* monoclinic I5 La2 Na2 O2 (#12): r2SCAN net magnetization 0.00 Bohr magnetons per atom
* Cm3O3(BO3) (C2/m): r²SCAN+rVV10 density 10.18 g/cm3, E_hull (compound itself excluded from the hull) 0 meV per atom, cohesive energy of the solid 6.97 eV atom⁻¹
* trigonal Be2 C2 Th1 (#164): r2SCAN formation energy per atom -0.12 eV atom⁻¹
* orthorhombic Eu1 Hf1 O3 (#62): PBE density 9.12 g/cm3, E_hull (compound itself excluded from the hull) -48 meV per atom, cohesive energy of the solid 6.84 eV atom⁻¹